First-principles data

With DFT (LDA), we obtain for Ga<sub>2</sub>LuLaO<sub>6</sub> in #155 (remark: doubtful: it includes the strain energy of another functional's geometry) an energy of mixing ΔE<sub>mix</sub> (reference states: LaGaO<sub>3</sub> and LuGaO<sub>3</sub>, both in space group R-3c) of 16.59 meV atom⁻¹.